DFT results

* wurtzite zinc sulphide, wurtzite starting geometry: MACE-MPA-0 (machine-learned potential) energy per atom referenced to form 1 in space group P63mc 5.04 meV per atom
* HfNiSi₄Ti₂ [Pm], under biaxial strain of -3% in the (010) plane: DFT (PBEsol) density of states within about 0.2 eV of the Fermi energy 0.507 states/eV per atom, elastic strain energy 20.35 meV per atom, mean in-plane stress σ_∥ (positive = tensile) -7.682 GPa
* ordered K₀.₅Na₀.₅Cl [P3̄m1], under biaxial strain of +0.75% in the (0001) plane: rev-vdW-DF2 CBM effective mass 0.42 mₑ
* Ba₄HfO₆ [R3̄c], (0001) in-plane biaxial strain of +1%, no out-of-plane cell relaxation: PBE0@PBE theoretical smallest valence-to-conduction band gap at the same k-point 5.346 eV
* SSeSn [P3m1], under biaxial strain of -1.2% in the (0001) plane: rev-vdW-DF2 theoretical smallest valence-to-conduction band gap at the same k-point 0.645 eV
* Nb3TaN4 [Pm-3m]: DFT (PBE) density 9.927 g/cm³, nearest-neighbor distance averaged over all atoms 2.209 Å, unit-cell parameter a 4.419 Å, mean distance d_avg of the 6 nearest atoms from the Ta site 2.209 Å
* zirconium dioxide (ZrO₂) [P2₁/c], with the lattice vectors of TiO₂: DFT (PBEsol) lowest zone-center optical phonon frequency (negative if imaginary) 182.7 1/cm, average electronic part of the relative permittivity 5.579, long-wavelength index of refraction (isotropic average) 2.362; vs observed: unstrained ZrO2 (phase not stated): electronic permittivity 4.8 (refractive index squared), refractive index 2.15
* ordered Ge₁.₅Si₁.₅N₄ [Pm], +3% shear deformation between [100] and [010]: DFT-LDA orientationally averaged effective hole mass (harmonic average) 1.211 mₑ
* ordered AlAs₀.₇₅Sb₀.₂₅ [R3m], under 4 GPa pressure: DFT (PBEsol) orientationally averaged effective hole mass (harmonic average) 0.258 mₑ
* Au₃In [Pm3̄m]: DFT-LDA (remark: doubtful) mean magnitude of the group velocity on the Fermi surface 11.96 10⁵ m/s
* Co₃O₈Zn₂ [P6₃mc], (0001) in-plane biaxial strain of +1%, no out-of-plane cell relaxation: DFT (r2SCAN) theoretical E_gap 0.48 eV
* AlBaSi [P6̄m2], under biaxial strain of -0.5% in the (0001) plane: DFT (r2SCAN) unit-cell parameter a 4.280 Å, lattice constant c 5.225 Å, density 3.854 g/cm³, nearest-neighbor distance averaged over all atoms 2.846 Å, shortest Al–neighbor distance in the first coordination shell 2.471 Å, maximum first-shell Al–neighbour separation r_max 2.471 Å